With transition-state theory on r²SCAN+rVV10, we obtain for the reaction Mo(MeCp)(CO)2(NO) → O* + C8H7MoNO2* (Mo(MeCp)(CO)2(NO) = dicarbonyl(methylcyclopentadienyl)(nitrosyl)molybdenum) at a full inhibitor layer of aniline (bound by aniline → C6H6N* + ½ H2; 4.5 per nm²), less one molecule per cell, on clean TiN(100) (surface cell area 1.78 nm², p = 10 Pa) (remark: not checked against measurements; from a constrained structure, not a true saddle; its electronic state is in doubt; other bonds change too; the top may be a constrained point on the way into the layer; with estimated vibrations) a log10 of the net rate per site in s⁻¹, ignoring competing reactions (150 °C) of -1.3, a log10 of the net rate per site in s⁻¹, ignoring competing reactions (250 °C) of -1.4 and a log10 of the net rate per site in s⁻¹, ignoring competing reactions (350 °C) of -1.5.
Calculations on the reaction NH2* + ethanedithiol → C2H5S2* + NH3 (ethanedithiol = 1,2-ethanedithiol) on amorphous Si3N4 film surface with NH2 and NH site densities of 4.3 and 4.3 nm⁻², respectively (surface cell area 1.16 nm², p = 10 Pa) with transition-state theory on r²SCAN+rVV10 (remark: this method missed its lab check on sticking probabilities; its edge-sharing tetrahedra may be unusually reactive; one patch of a glass that a learned potential made; the saddle covers only part of the step; the slab has a lower form) yield a log10 of the reverse rate constant in s⁻¹ (250 °C) of 2.5.